Formula; Method; Remark; Electronic energy of reaction [eV]; Thermodynamic driving force as ΔG of reaction at 200 °C, each gas at 1 bar [eV]; Thermodynamic driving force as ΔG of reaction at 300 °C, each gas at 1 bar [eV]; Thermodynamic driving force as ΔG of reaction at 400 °C, each gas at 1 bar [eV]
reaction MoO2F2(g) + 1/4 (CH3)3CNH2(g) → Mo(s) + CO2(g) + 1/4 NH3(g) + 2 HF(g); rev-vdW-DF2; this method missed its lab check, putting depositions too far uphill; 1.76; 0.49; 0.24; -0.01
reaction Ru(CO)5(g) + 5/2 O2(g) → Ru(s) + 5 CO2(g); optB88-vdW//rev-vdW-DF2; this method missed its lab check, putting depositions too far uphill; -12.40; -12.75; -12.85; -12.94